Calculated properties

PdCuO2 (R-3m); PET-OMat-S (machine-learned potential) (remark: without LO-TO splitting); highest zone-center phonon: 578 cm⁻¹
CmSi$_2$ (I4$_1$/amd); r²SCAN (remark: without LO-TO splitting); highest zone-center phonon: 438 cm⁻¹